First-principles data

Q: What does DFT (r2SCAN) give for Be2Mg3P2S2 [P-3m1, No. 164] (carriers: holes, per-atom: 0.1)?
A: The r2SCAN-calculated critical temperature for superconductivity at a hole doping level of 0.1 per atom is 9.5 K, the superconducting critical temperature Tc at a hole doping of 0.1 per atom (anisotropic theory, r2SCAN) is 10.4 K, the λ (r2SCAN, 0.1 holes/atom) is 0.72 and the logarithmic average phonon frequency ω_log at 0.1 holes per atom in r2SCAN is 24.0 meV.